| crystal | system | method | isotropic ¹⁴N hfcc [MHz] | dipolar hyperfine coupling T of ¹⁴N (A∥ = A_iso + 2T) [MHz] | ¹⁴N nuclear quadrupole coupling constant [MHz] | ηQ | integrated spin magnetization in the atom's Voronoi volume [electrons] | atomic s spin population ρs (PAW sphere) [electrons] |
|---|---|---|---|---|---|---|---|---|
| AlN | vanadium-for-Al substitution, charge -1, spin 3/2, about C1 symmetry, nucleus: N with 3 Al at 1.83 to 1.85 Å and 1 V at 2.07 Å, 2.07 Å from the atom with the most spin | HSE06 | -1.88 | -0.53 | 0.29 | 0.77 | 0.061 | -0.002 |